Q: What does r2SCAN on r2SCAN+rVV10 geometries give for an unsupported (001) slab of rutile TiO₂ (space group P42/mnm) containing 10 cation layers (2×2 surface unit cell, area 84 Å², NH₃ adsorbed on both sides, 2 on each) (remark: not checked against measurements; these methods wrongly put other TiO2 phases below rutile)?
A: The energy relative to bulk rutile (P42/mnm) and isolated NH₃ at 0 K is 257.8 meV per cation.